(101) surface of α-cristobalite SiO2 with OCH3 at a coverage of 4.9 nm⁻², surface C atom (bonded to 3 H and O; level with the surface's top heavy atom; one of 8 alike) by PBEsol ΔSCF on r2SCAN+rVV10 geometries (remark: its lab check passed, but had no case like this) → C 1s photoelectron peak position on a vacuum-referenced binding-energy scale calibrated with one experimental line 291.05 eV